Simulation summary

Formula, Symmetry, Method, Formation energy from the elements [eV/atom]
SbSBr, P21/m, r2SCAN+D4, -0.48
orthorhombic NaCaIBr2, No. 63, DFT-r2SCAN, -1.94